r2SCAN+rVV10 with HSE06 band edges run on YCu5 (10-10) [P6/mmm] deposited on TiO2 (101) [I4_1/amd] (remark: this method failed a lab check: a barrier's change between two metals on one substrate) finished: Φ_Bn = 0.0619 eV, Φ_Bp = 3.53 eV
r2SCAN+rVV10 with HSE06 band edges run on interface between Rh (111) and ZrSiO4 (100) (zircon type) finished: Φ_Bn = 2.72 eV
r2SCAN+rVV10 with HSE06 band edges run on ZrSi2 (010) [Cmcm] deposited on TlInTe2 (110) [I4/mcm], fit 2 (remark: this method failed a lab check: a barrier's change between two metals on one substrate) finished: Φ_Bn = 0.127 eV, Φ_Bp = 0.786 eV
r2SCAN+rVV10 with HSE06 band edges run on Ag (100) [Fm-3m] deposited on Ba3TiS5 (001) [I4/mcm] (remark: this method failed a lab check: a barrier's change between two metals on one substrate) finished: Φ_Bn = 0.422 eV, Φ_Bp = 1.78 eV
r2SCAN+rVV10 with HSE06 band edges run on Re (0001) [P6_3/mmc] deposited on CaS (100) [Fm-3m], fit 2 (remark: this method failed a lab check: a barrier's change between two metals on one substrate) finished: Φ_Bn = 0.524 eV, Φ_Bp = 2.87 eV
r2SCAN+rVV10 with HSE06 band edges run on Ti2AlC (0001) [P6_3/mmc] deposited on SiC (110) [F-43m], fit 3 (remark: this method failed a lab check: a barrier's change between two metals on one substrate) finished: Φ_Bn = 0.623 eV, Φ_Bp = 1.60 eV
r2SCAN+rVV10 with HSE06 band edges run on Pm-3m ScAl3(100) on F-43m AlSb(100) (remark: this method failed a lab check: a barrier's change between two metals on one substrate) finished: Φ_Bn = 1.03 eV, Φ_Bp = 0.519 eV
r2SCAN with HSE06 band edges run on film of LaSi on GaSb (110) (remark: this method failed a lab check: a barrier's change between two contacts on one III–V crystal; this method failed a lab check: a barrier's change between two nitrides or other such compounds on Si or Ge) finished: Φ_Bn = 0.268 eV, Φ_Bp = 0.270 eV